PBEsol against the same mixture relaxed again gives MnCu2 (space group Pbcm) (compare: mixture) a PBEsol energy relative to the mixture of competing phases of 0.0 meV atom⁻¹.

r2SCAN+U predicts that CuCdO2 (space group Cmme) has a maximum on-site magnetic moment of 0.59 Bohr magnetons, a magnetic polarization J of 0.00 T and an energy of the lowest non-ferromagnetic order relative to the ferromagnetic state of -138 meV per magnetic atom.

r2SCAN gives WMo2N6 (space group Pm) a volume of 11.6 Å³ per atom.

r2SCAN+rVV10, harmonic gives Y2PtSe5 (space group Pbam) a lowest Γ-point optical phonon frequency (r2SCAN, negative if imaginary) of 35 cm^-1, an ω_max(Γ) (r2SCAN, no LO-TO splitting) of 232 cm^-1, a lowest r2SCAN phonon frequency at zone-boundary points q = G/2 (negative if imaginary) of 28 cm^-1, a r²SCAN minimum phonon frequency (negative if imaginary, otherwise set to 0) of 0 cm^-1, a max. phonon freq. (r2SCAN) of 232 cm^-1 and a mode-averaged phonon frequency ω_avg from the r2SCAN meta-GGA of 144 cm^-1.

r2SCAN gives MoRe7Fe4(11-20) surface (space group R3m) an E_surf of 2.92 J/m^2.

r2SCAN+U+rVV10 predicts that Bi2FePdO6 (space group P21/c) has a volumetric mass density of 9.16 g cm⁻³, an energy above the lowest-energy combination of other phases of 74 meV atom⁻¹ and a total DOS at the Fermi energy of 0.15 per eV per atom.

G0W0@HSE06 predicts that K2ZnH2O (space group Cmcm) has a minimum direct G0W0 band gap (HSE06 starting point) of 5.63 eV and an E_g^dir − E_g (HSE06+G0W0) of 0.23 eV.

r2SCAN predicts that InSi3N5 (space group P212121) has a volume of 11.7 Å³ per atom.

r2SCAN predicts that TaRe2Si (space group Fm-3m) has a net magnetization of 0.00 μB per atom.

HSE06 gives K3TmSb2 (space group Ibam) (remark: 4f levels left out) a calculated E_g^dir of 1.66 eV and a calculated E_gap with SO coupling of 1.62 eV.

rev-vdW-DF2 gives Ta2S5 (space group C2/m) a heat of formation of -0.95 eV/atom.

r2SCAN+rVV10 predicts that ScCr2As2 (space group P4/nmm) has a volumetric mass density of 5.70 g cm⁻³, an energy above the lowest-energy combination of other phases of 61 meV atom⁻¹, a cohesive energy of the solid of 4.31 eV/atom and a total DOS at the Fermi energy of 0.33 per eV per atom.

r2SCAN predicts that ScGaO (space group Pc) has a net magnetization of 0.00 μB per atom.

r2SCAN+rVV10 predicts that VPdCuP2 (space group Pmm2) has a heat of formation of -0.40 eV/atom.

r2SCAN+rVV10 predicts that Y2FeS5 (space group P21/c) has a heat of formation of -1.65 eV/atom.

r2SCAN+rVV10 predicts that Al2BiP(110) surface (space group I-42d) has an E_surf of 0.79 J/m^2.

r2SCAN+rVV10 gives Li2BeF4 (space group Fd-3m) a bulk modulus K of 90 GPa.

r2SCAN+rVV10 predicts that Pt3Se2 (space group P-3m1) has a volumetric mass density of 9.44 g cm⁻³, an energy above the lowest-energy combination of other phases of 574 meV atom⁻¹, a cohesive energy of the solid of 4.51 eV/atom and a total DOS at the Fermi energy of 0.77 per eV per atom.

r2SCAN+rVV10 predicts that ScNbF7 (space group Imma) has a heat of formation of -3.67 eV/atom.

r2SCAN gives Ti2NbAl2 (space group C2/m) a volumetric mass density of 4.87 g cm⁻³ and an energy above the lowest-energy combination of other phases of 40 meV atom⁻¹.

r2SCAN predicts that Ir2FeGa (space group P42/mmc) has a volumetric mass density of 15.53 g cm⁻³, an energy above the lowest-energy combination of other phases of 13 meV atom⁻¹, a cohesive energy of the solid of 5.77 eV/atom and a total DOS at the Fermi energy of 0.28 per eV per atom.

r2SCAN gives Ba3BiSnO4 (space group P-1) a calculated bandgap of 0.00 eV.

r2SCAN predicts that Sc2SiBr2 (space group P-3m1) has a volume of 25.4 Å³ per atom.

r2SCAN gives YAg2O4 (space group C2/c) a modulus of elasticity in shear of 54 GPa and an E-modulus of 146 GPa.

HSE06+D3 predicts that InTaS4 (space group P21/c) has a net magnetization of 0.00 μB per atom.

r2SCAN+rVV10 predicts that Fr2RaSrBi2 (space group Pmc21) has a bulk modulus K of 18 GPa.

r2SCAN predicts that Ti5BAs3 (space group P63/mcm) has a volumetric mass density of 6.15 g cm⁻³, an energy above the lowest-energy combination of other phases of 38 meV atom⁻¹, a cohesive energy of the solid of 5.25 eV/atom and a total DOS at the Fermi energy of 0.38 per eV per atom.

r2SCAN, Reuss's bound at 300 K gives Mn2BN (space group P-6m2) a bulk modulus (Reuss bound) at 300 K calculated with r²SCAN of 327.8 GPa.

r2SCAN+U gives the (11-20) surface of Pb3Fe4O9 (space group R-3) an E_surf of 0.72 J/m^2.

PBEsol predicts that Ti5Cu8Ga3 (space group Pm-3m) has a modulus of elasticity in shear of 46 GPa and an E-modulus of 124 GPa.

r2SCAN predicts that NaInGe(001) surface (space group P4/nmm) has an E_vac − E_F of 2.60 eV.

r2SCAN+rVV10 gives LaScSb (space group I4/mmm) an energy of the lowest non-ferromagnetic order relative to the ferromagnetic state of 5.6 meV per magnetic atom.